Simulation summary

- face-centered cubic Pb(111)/scheelite ZrGeO₄(112), lattice match 2: r2SCAN+rVV10 (remark: this method failed a lab check: work of separation) ideal work of separation (W_sep) 1.09 J m⁻²
- Pm-3m TbMg(110) on Fm-3m Cu(110), fit 2: r2SCAN+rVV10 ideal work of separation (W_sep) 2.81 J m⁻², closest atomic contact across the interface 2.50 Å, contact potential difference Φ(TbMg) − Φ(Cu) -0.808 eV
- cubic perovskite RbCaF₃(100)/tetragonal MnO₂(100) heterointerface: r2SCAN+rVV10 with HSE06 band edges barrier height for holes going from RbCaF₃ to MnO₂ -1.45 eV, barrier height for electrons going from MnO₂ to RbCaF₃ 5.50 eV
- P63/mmc LiO(10-10) on P-3m1 SnS2(0001): r2SCAN+rVV10 ideal work of separation (W_sep) 0.282 J m⁻², closest atomic contact across the interface 2.40 Å, interfacial dipole -1.66 eV
- TiN/CdS(101̄0) stack: r2SCAN with HSE06 band edges (remark: this method failed a lab check: a barrier's change between two contacts on one III–V crystal; this method failed a lab check: a barrier's change between two nitrides or other such compounds on Si or Ge) n-type Schottky barrier height 0.0691 eV, p-type Schottky barrier height 2.09 eV
- junction between In₀.₁₂₅Ga₀.₈₇₅As₀.₃₇₅Sb₀.₆₂₅ and GaAsSb (Sb content 68.75%) grown on InP(001): HSE06 + spin-orbit coupling barrier height for electrons going from In₀.₁₂₅Ga₀.₈₇₅As₀.₃₇₅Sb₀.₆₂₅ to GaAs₀.₃₁₂₅Sb₀.₆₈₇₅ 0.137 eV, barrier height for holes going from In₀.₁₂₅Ga₀.₈₇₅As₀.₃₇₅Sb₀.₆₂₅ to GaAs₀.₃₁₂₅Sb₀.₆₈₇₅ -0.0167 eV, calculated energy gap of In₀.₁₂₅Ga₀.₈₇₅As₀.₃₇₅Sb₀.₆₂₅ 0.531 eV, calculated energy gap of GaAs₀.₃₁₂₅Sb₀.₆₈₇₅ 0.652 eV
- cubic SrTe(100)/monoclinic Ta₂O₅(110): r2SCAN+rVV10 ideal work of separation (W_sep) 0.847 J m⁻², closest atomic contact across the interface 2.52 Å, interfacial dipole -0.166 eV
- face-centered cubic Pd(111)/palmierite-type Ba₃P₂O₈(0001): r2SCAN+rVV10 (remark: this method failed a lab check: work of separation) ideal work of separation (W_sep) 0.653 J m⁻²
- hexagonal LaCu₂(101̄0)/orthorhombic MoO₃(100) interface: r2SCAN+rVV10 with HSE06 band edges (remark: this method failed a lab check: a barrier's change between two metals on one substrate) n-type Schottky barrier height 0.150 eV, p-type Schottky barrier height 3.05 eV
- cubic AlAs(110)/cubic ZnSe(110): r2SCAN+rVV10 ideal work of separation (W_sep) 1.53 J m⁻², closest atomic contact across the interface 2.40 Å, interfacial dipole 0.109 eV
- tetragonal Nb₅Se₄(110)/cubic TbHg(111): r2SCAN+rVV10 ideal work of separation (W_sep) 1.62 J m⁻², closest atomic contact across the interface 2.69 Å, contact potential difference Φ(Nb₅Se₄) − Φ(TbHg) 0.890 eV
- B3 BeTe(110)/cubic BP(110) heterointerface: r2SCAN+rVV10 with HSE06 band edges barrier height for holes going from BeTe to BP -0.308 eV, barrier height for electrons going from BP to BeTe 0.126 eV